Simulation summary

Formula, Space group, System, experiment, Theory, Remark, Result
Ti2WN3, I4/mmm, -, -, DFT (PBEsol), -, "near-Fermi-level density of states (DOS, window half-width ≈ 0.2 eV) 0.492 states/eV per atom"
Sn5ZnO6, Pmm2, uniaxial [010] strain of -1%, -, GLLB-SC, -, effective mass of electrons 0.43 m₀
NiAgSi4, P4/mmm, "under biaxial strain of -3% in the (001) plane, other dimensions fixed", -, DFT (PBE), -, "near-Fermi-level density of states (DOS, window half-width ≈ 0.2 eV) 0.341 states/eV per atom"
BaPbHf2O6, P4/mmm, -, -, MACE-MPA-0 (machine-learned potential), -, V/N 14.6 Å³/atom
Hg6SSe5, P3m1, -, -, DFT (PBE), -, V/N 30.2 Å³/atom
corundum-type Ga2O3, -, uniaxial [0001] strain of +1%, -, GFN1-xTB (tight binding), -, energy relative to the unstrained structure 0.575 meV/atom; axial stress under uniaxial loading (tensile positive) 1.782 GPa
ordered InP0.25As0.5Sb0.25, Cm, -, -, revPBE+D3(BJ), -, V/N 29.0 Å³/atom
Sr2ZrSnO6, C2/m, -, -, MACE-MPA-0 (machine-learned potential), -, V/N 14.0 Å³/atom
SiSn, C2/c, -0.5% biaxial strain in the (001) plane, -, MACE-MPA-0 (machine-learned potential), without LO-TO splitting, top zone-centre optical mode 390 cm⁻¹
RuIr2Si6, I4/mmm, -, -, DFT (PBEsol), -, ρ 7.956 g/cm³; ⟨dNN⟩ 2.449 Å; length of lattice vector a 3.946 Å; c-axis lattice parameter 17.53 Å; mean distance d_avg of the 8 nearest atoms from the Ir site 2.459 Å
HO, P4_12_12, -, -, DFT-LDA, -, mh* (harmonic average over directions) 5.553 m₀; isotropic shear modulus μ (Hill approximation) 30.78 GPa; Young's modulus (Voigt–Reuss–Hill average) 75.67 GPa; single-crystal elastic constant C11 144.7 GPa; single-crystal elastic constant C12 24.49 GPa
CoPd, P3m1, "+2.4% [0001] uniaxial strain, lateral dimensions fixed", "unstrained CoPd (Fm-3m): saturation moment per atom 1.16 μB (extrapolated to 0 K and infinite field, magnetic induction)", DFT (PBE), -, net spin moment 1.10 μB/atom
GdAuAgIn4, Pnma, -, -, PBE+U, -, formation enthalpy -0.30 eV per atom
MnGa, P4/mmm, lattice fixed to that of TiGa, -, DFT (PBEsol), -, ⟨dNN⟩ 2.779 Å; mean distance d_avg of the 12 nearest atoms from the Mn site 2.781 Å
NaLaTi2O6, I-42m, biaxially strained by +1.2% in the (100) plane, -, DFT (PBE), -, energy relative to the unstrained structure 3.177 meV/atom; direction-averaged in-plane stress σip (positive for tension) 3.812 GPa
Hf2CrMoN4, P4mm, -, -, DFT (PBE), not the ground state, ρ 10.82 g/cm³; ⟨dNN⟩ 2.136 Å; length of lattice vector a 3.118 Å; c-axis lattice parameter 8.852 Å; mean distance d_avg of the 6 nearest atoms from the Cr site 2.171 Å
In3B5As8, Pm, -, -, DFT (PBEsol), -, V/N 17.5 Å³/atom
HfZr2TaO8, Amm2, -, -, SevenNet-l3i5 (machine-learned potential), -, V/N 11.4 Å³/atom
Cd3ZnN, Pm-3m, -, -, SCAN, -, V/N 19.0 Å³/atom
KInP2Te7, C2, -, -, DFT (PBEsol), -, Te-site bond distance averaged over the first neighbor shell 2.521 Å
Ni9Pt2Mn, P4/mmm, -, -, r2SCAN meta-GGA, -, net spin moment 0.93 μB/atom
B2 TiCu, -, initial space group P4/mmm, -, r2SCAN meta-GGA, -, net spin moment 0.49 μB/atom
ordered Ga0.5Al0.5Bi, P3m1, "-2.4% [0001] uniaxial strain, lateral dimensions fixed", -, DFT (PBEsol), -, energy relative to the unstrained structure 5.155 meV/atom; axial stress under uniaxial loading (tensile positive) -2.179 GPa
pyrochlore Mn2Sb2O7, -, -, -, PBE+U, -, formation enthalpy -1.95 eV per atom
ordered Hf1.5Ti0.5AlC, P-3m1, "under biaxial strain of +1.5% in the (0001) plane, other dimensions fixed", -, PET-OMAD-S (machine-learned potential), -, energy relative to the unstrained structure 6.862 meV/atom; direction-averaged in-plane stress σip (positive for tension) 4.555 GPa
ordered W0.5Mo0.5O3, Amm2, pressurized to 3 GPa, -, DFT (PBE), -, effective mass of electrons 0.44 m₀
Cd3BeS3Se, P3m1, -, -, PET-MAD-S 1.6 (machine-learned potential), -, bulk elastic modulus 60 GPa
ordered Sc0.6Al0.4N, R-3m, -, -, DFT (PBEsol), -, length of lattice vector a 3.060 Å; c-axis lattice parameter 37.16 Å; ρ 4.279 g/cm³; ⟨dNN⟩ 2.138 Å; shortest center-to-vertex distance in the Al coordination polyhedron 2.095 Å; longest Al–neighbour distance in the first coordination sphere 2.096 Å
RhRuZn2, Fm-3m, -, -, DFT (PBE), -, "near-Fermi-level density of states (DOS, window half-width ≈ 0.2 eV) 1.321 states/eV per atom; ⟨vF⟩ 3.251 10⁵ m/s; spin polarization P close to the Fermi level -47.27 %; isotropic shear modulus μ (Hill approximation) 61.25 GPa; Young's modulus (Voigt–Reuss–Hill average) 164.6 GPa; single-crystal elastic constant C11 208.5 GPa"
Cs2LiAlH6, Fm-3m, -, -, revPBE, -, effective mass of electrons 0.45 m₀
TaTe4, P4/mcc, -, -, DFT (PBE), -, bulk elastic modulus 33 GPa
Tl3AsSe3, R3m, -, band gap 1.3 eV, HSE06 hybrid DFT, -, computed smallest direct gap 1.303 eV